Calculated properties

Q: What does r²SCAN+rVV10//rev-vdW-DF2 give for SiCl adsorbed on Ru/Si-terminated CsCl-type RuSi(110) (surface cell area 0.97 nm²) (remark: not checked against measurements; the surface itself rearranges)?
A: The adlayer formation energy per adsorbate at 12.3 nm⁻², from SiH₄(g), HCl(g) and H₂(g) is -0.54 eV.

Task: estimate the ωB97M-V//r²SCAN+rVV10 result for SiMe3(OH) adsorbed on β-Si3N4(0001) with 6.0 NH2 and 6.0 NH per nm² (molecular adsorption, coverage 0.67 nm⁻²) (remark: not checked against measurements).
Answer: E_slab+ads − E_slab − E_ads,free -0.65 eV